Computed values

HfO2 (polar orthorhombic, No. 29) doped with Sr and Mo on 6.25% and 6.25% of the cation sites respectively (unstressed, disorder represented by a single Hf28Sr2Mo2O64 quasirandom cell) was studied in r2SCAN+rVV10, where its average dynamical charge of Sr, Born (transverse) equals 2.64 e, its average dynamical charge of Hf, Born (transverse) equals 5.26 e, its average dynamical charge of Mo, Born (transverse) equals 6.30 e and its average dynamical charge of O, Born (transverse) equals -2.58 e.